Simulation summary

When the reaction Al(OCH3)3* → Al vacancy + Al(OCH3)3(g) at a top Al atom (originally bonded to 3 F and 3 O) on fluorinated α-Al2O3(0001), with 10.2 F per nm² (in a rebuilt form of the surface, 1.37 nm² cell) is calculated with rev-vdW-DF2//r2SCAN+rVV10 (remark: not checked against measurements; the starting site has a lower form; the surface has many rebuilt forms, and lower ones may exist), the desorption energy of the etch product is 6.14 eV.
When the reaction Al(HCOO)3* → Al vacancy + Al(HCOO)3(g) at a top Al atom (originally bonded to 5 F) on amorphous AlF3 (1.39 nm² cell) is calculated with RPBE//r2SCAN+rVV10 (remark: not checked against measurements; one site of one small amorphous model), the desorption energy of the etch product is 1.69 eV.